Simulation summary

According to scalar-relativistic PBE0, an isolated system of one neutral argon atom and one neutral silver atom (pair energy minus the sum of the isolated-atom energies, lowest state found) (remark: not checked against measurements) has an interaction potential at an internuclear distance of 0.25 Å of 8913.4 eV, an interaction potential at an internuclear distance of 0.3 Å of 5947.7 eV, an interaction potential at an internuclear distance of 0.35 Å of 4074.3 eV, an interaction potential at an internuclear distance of 0.4 Å of 2843.9 eV, an interaction potential at an internuclear distance of 0.45 Å of 2051.7 eV and an interaction potential at an internuclear distance of 0.5 Å of 1519.2 eV.

According to PBEsol ΔSCF on r²SCAN+rVV10 geometries, a C atom (bonded to H and 2 C, and to 2 Ru of the surface) of intact adsorbed 3-hexyne on Ru(0001), with a full layer of H in fcc hollows (coverage 0.99 per nm²) (remark: not checked against measurements; at best metastable, as a reacted form is lower; a bond of the surface opens) has a core-level C 1s binding-energy shift (relative to C bonded to 2 C in gaseous hexyne, after adding the adsorbate-free surface's work function) of -0.59 eV.

At the rev-vdW-DF2 level, gaseous Al(C17H30N3)(Me)2 (C17H30N3 has SMILES C1CCC(N=C([N-]C2CCCCC2)N2CCCC2)CC1) (from the crystal with space group Pbcn, 4 formula units per primitive cell) shows a μ of 5.61 D, a mean Al-N bond length of 1.947 Å and a mean Al-C bond length of 1.978 Å.

According to rev-vdW-DF2, Zn(N(CH3)2)(C2H5) adsorbed on Mo(110) (remark: this method missed its lab check on binding energies) has a harmonic Gibbs free energy of adsorption at 10 Pa and 200 °C of -1.34 eV, a harmonic Gibbs free energy of adsorption at 10 Pa and 300 °C of -1.08 eV and a harmonic Gibbs free energy of adsorption at 10 Pa and 400 °C of -0.81 eV.

At the a collision-limit estimate on r²SCAN-D4//PBE0-D3(BJ) level, the gas-phase reaction SeHBr → SeH + Br (remark: not checked against measurements) shows an upper-limit estimate of log10(k<sub>∞</sub> / s⁻¹) at T = 200 °C of -7.9, an upper-limit estimate of log10(k<sub>∞</sub> / s⁻¹) at T = 300 °C of -3.9 and an upper-limit estimate of log10(k<sub>∞</sub> / s⁻¹) at T = 400 °C of -1.1.

According to binary-encounter-Bethe (BEB) theory on Hartree-Fock orbitals with an ωB97M-V threshold, gaseous MoCp(NH2)2 (name: diamido(cyclopentadienyl)molybdenum) (remark: not checked against measurements; Hartree-Fock's electronic state may differ from DFT's; a ground state's spin is unsure) has a maximum of the total ionization cross section σ<sub>ion</sub>(E) for electron collisions of 21.1 Å² and a position of the maximum in the electron ionisation cross-section of 74 eV.

At the DFT-r2SCAN level, a Ga atom (bonded to 4 O; 3.21 Å from the defect) at an O vacancy (charge 0; the missing O was bonded to 2 In and 1 Ga; nearest metals Ga at 1.7 Å, In at 2.0 Å, In at 2.5 Å, Zn at 2.9 Å and In at 3.0 Å) in amorphous InGaZnO4 (cooled at 270 K/ps) (remark: not checked against measurements; a learned potential made the glass; with the core hole its sign may differ) shows an initial-state Ga 1s core-level shift (CLS) from the mean Ga binding energy in the defect-free film of 0.14 eV and a Ga 1s BE shift (initial state only, same atom, defective minus pristine) of 0.03 eV.

At the DFT-r2SCAN level, a substrate-free layer, 1.13 nm thick, parallel to the (111) plane of AlPt (#198) (asymmetric slab of 16 atomic layers, Pt-terminated top surface cut 0.87 Å above the next Al layer, T = 300 K, transport along [10-1]) (remark: not checked against measurements) shows a ballistic-limit G/W (chemical potential shift Δμ = -0.2 eV) of 3.46 G₀/nm, a ballistic-limit G/W (chemical potential shift Δμ = -0.1 eV) of 3.08 G₀/nm, a ballistic-limit G/W (chemical potential shift Δμ = +0.1 eV) of 3.63 G₀/nm and a ballistic-limit G/W (chemical potential shift Δμ = +0.2 eV) of 3.08 G₀/nm.

According to ωB97X-D3(BJ), gaseous InF(OH) (name: fluoro(hydroxo)indium) has a d(In–F) of 1.961 Å, a d(In–O) of 1.999 Å and a bond angle ∠(F–In–O) of 115 deg.

At the transition-state theory on r²SCAN+rVV10 level, the reaction OH* + PhSH → SPh* + H2O (PhSH = benzenethiol) on amorphous Al<sub>2</sub>O<sub>3</sub> with 7.2 OH/nm² (1.11 nm² supercell, gas pressure 10 Pa) (remark: this method missed its lab check on sticking probabilities; a lower path may exist; one patch of a glass that a learned potential made; the slab has a lower form) shows a log10 of the net turnover frequency in s⁻¹ at 150 °C, neglecting competing reactions of 0.0, a log10 of the net turnover frequency in s⁻¹ at 250 °C, neglecting competing reactions of -0.4, a log10 of the net turnover frequency in s⁻¹ at 350 °C, neglecting competing reactions of -0.7 and a log10 of the net turnover frequency in s⁻¹ at 450 °C, neglecting competing reactions of -0.9.

According to DD-PBE0, a-In-Ga-Zn-O (In:Ga:Zn = 2:1:1) containing an O_i defect (at a site where it rests at charge 0 as a peroxide ion, with O bonded to In at 2.25 Å, In at 2.27 Å, In at 2.28 Å, and O bonded to In at 2.15 Å, In at 2.59 Å, Fermi level at the conduction band minimum, against ½O2) (remark: a learned potential made the glass; not checked against measurements, and a related check on crystals missed; one site in one model) has a formation energy in charge state 0 of 1.14 eV and a formation energy in charge state -2 of -2.11 eV.

According to r²SCAN-D4//ωB97X-D3(BJ), Cl atom elimination from CoClBr<sub>2</sub> upon gas-phase electron capture to leave the CoBr<sub>2</sub>⁻ anion (remark: not checked against measurements) has a thermochemical threshold at 0 K of 0.00 eV.